Computed values

Pt4Cu3Al (C2/m), (100) surface, 9.9 Å film; HSE06; density of states within about 0.2 eV of the Fermi energy 0.257 states/eV per atom
BaIrGa2 (P63/mmc), (10-10)-oriented surface, 7.4 Å slab; SG4; density of states within about 0.2 eV of the Fermi energy 0.982 states/eV per atom